At the transition-state theory on rev-vdW-DF2//r²SCAN+rVV10 level, tetrakis(dimethylamido)hafnium adsorbed on a full inhibitor layer of pinacolborane (bound by HBpin → BC6H12O2* + ½ H2; 2.7 per nm²), less one molecule per cell, on clean (110) facet of W (supercell area 1.48 nm², p_gas = 10 Pa) (remark: not checked against measurements; with estimated vibrations) shows a common logarithm of the fraction of sites occupied by the intact molecule at equilibrium at 250 °C, disregarding reactions of -6.5. According to transition-state theory on optB88-vdW//r²SCAN+rVV10, trihydrido(trimethylamine)aluminium adsorbed on a full inhibitor layer of butanethiol (bound by BuSH → C4H9S* + ½ H2; 5.6 per nm²), less one molecule per cell, on bare TiN(100) (1.78 nm² cell, gas at 10 Pa) (remark: not checked against measurements; its electronic state is in doubt; the adsorbed precursor has a lower state, perhaps behind a barrier; the reference layer relaxed to a lower form; with estimated vibrations) has a common logarithm of the fraction of sites occupied by the intact molecule at equilibrium at 250 °C, disregarding reactions of -8.2. At the transition-state theory on optB88-vdW//r²SCAN+rVV10 level, (1-ethyl-1,4-cyclohexadiene)(ethylbenzene)ruthenium adsorbed on a full inhibitor layer of 3-hexyne (bound by hexyne → C6H9* + ½ H2; 2.7 per nm²), less one molecule per cell, on clean (111) facet of Cu (supercell area 1.48 nm², p_gas = 10 Pa) (remark: not checked against measurements; with estimated vibrations) shows a common logarithm of the fraction of sites occupied by the intact molecule at equilibrium at 250 °C, disregarding reactions of -3.8. At the transition-state theory on r²SCAN+rVV10 level, trichloro(cyclopentadienyl)hafnium adsorbed on a full inhibitor layer of acetylacetone (enol) (bound by Hacac + OH* → C5H7O2* + H2O; 3.3 per nm²), less one molecule per cell, on a-HfO2 with an OH site density of 6.7 sites/nm² (supercell area 1.19 nm², p_gas = 10 Pa) (remark: not checked against measurements; one patch of a glass that a learned potential made; with estimated vibrations) shows a common logarithm of the fraction of sites occupied by the intact molecule at equilibrium at 250 °C, disregarding reactions of -9.9. According to transition-state theory on HSE06-D3(BJ)//r²SCAN+rVV10, dicarbonyl(methylcyclopentadienyl)(nitrosyl)molybdenum adsorbed on a full inhibitor layer of acetic acid (bound by AcOH + OH* → C2H3O2* + H2O; 3.4 per nm²) on amorphous SiO2 with 4.1 OH per nm² (1.45 nm² cell, gas at 10 Pa) (remark: not checked against measurements; one patch of a glass that a learned potential made; the slab has a lower form; with estimated vibrations) has a common logarithm of the fraction of sites occupied by the intact molecule at equilibrium at 250 °C, disregarding reactions of -7.5. According to transition-state theory on r²SCAN+rVV10, MoO2Cl2 adsorbed on a full inhibitor layer of aniline (bound by aniline → C6H6N* + ½ H2; 3.3 per nm²), less one molecule per cell, on clean (10-10) facet of Ru (supercell area 0.92 nm², p_gas = 10 Pa) (remark: not checked against measurements; r2SCAN+rVV10's magnetism here may be an artefact; with estimated vibrations) has a common logarithm of the fraction of sites occupied by the intact molecule at equilibrium at 400 °C, disregarding reactions of 0.0. At the transition-state theory on r²SCAN+rVV10 level, bis(acetylacetonato)dioxomolybdenum adsorbed on a full inhibitor layer of acetylacetone (enol) (bound by Hacac + OH* → C5H7O2* + H2O; 3.6 per nm²), less one molecule per cell, on a-Al2O3 with an OH site density of 7.2 sites/nm² (supercell area 1.11 nm², p_gas = 10 Pa) (remark: not checked against measurements; crowded by its periodic images; one patch of a glass that a learned potential made; the slab has a lower form; with estimated vibrations) shows a common logarithm of the fraction of sites occupied by the intact molecule at equilibrium at 250 °C, disregarding reactions of -5.0. According to transition-state theory on ωB97M-V//r²SCAN+rVV10, tetrakis(dimethylamido)hafnium adsorbed on a full inhibitor layer of (dimethylamino)trimethylsilane (bound by SiMe3(NMe2) + H* → SiC3H9* + C2H7N; 3.3 per nm²) on Si0.5Ge0.5(100), with OH on each dimer's Si and H on its Ge, on alternate sides of the row (1.22 nm² cell, gas at 10 Pa) (remark: not checked against measurements; one random arrangement of the alloy; with estimated vibrations) has a common logarithm of the fraction of sites occupied by the intact molecule at equilibrium at 250 °C, disregarding reactions of -9.3. At the transition-state theory on ωB97M-V//r²SCAN+rVV10 level, bis(1-dimethylamino-2-propoxo)nickel adsorbed on a-Si3N4 with 4.3 NH2/nm² and 4.3 NH/nm² (supercell area 2.33 nm², p_gas = 10 Pa) (remark: not checked against measurements; a lower, reacted state exists; one patch of a glass that a learned potential made; the slab has a lower form) shows a common logarithm of the fraction of sites occupied by the intact molecule at equilibrium at 250 °C, disregarding reactions of -3.0. According to transition-state theory on r²SCAN+rVV10, HfCl4 adsorbed on a full inhibitor layer of aniline (bound by aniline → C6H6N* + ½ H2; 3.9 per nm²) on Mo(110) with a (2×1) array of threefold-coordinated O adatoms at a coverage of 0.5 ML (supercell area 1.82 nm², p_gas = 10 Pa) (remark: not checked against measurements; with estimated vibrations) has a common logarithm of the fraction of sites occupied by the intact molecule at equilibrium at 250 °C, disregarding reactions of -8.5.